Q: What does r²SCAN+rVV10 with HSE06 band edges give for Br replacing Te (Br_Te) in zinc telluride (ZnTe) (remark: this method missed its lab check on levels)?
A: The zero phonon line (hole capture at charge -1) is 1.42 eV, the relaxation energy (hole capture at charge -1) is 0.52 eV, the mean phonon energy (hole capture at charge -1) is 18 meV, the classical barrier to nonradiative capture (hole capture at charge -1) is 0.39 eV and the emission width at 300 K (hole capture at charge -1) is 0.39 eV.

Task: estimate the LDA result for monoclinic (P21/c) Hf0.5Zr0.5O2 with Se on 1.56% of the anion sites (stress-free, one quasi-random Hf16Zr16O63Se cell) (remark: not checked against measurements).
Answer: shortest edge of the pseudocubic cell 5.078 Å, middle edge of the pseudocubic cell 5.200 Å and longest edge of the pseudocubic cell 5.201 Å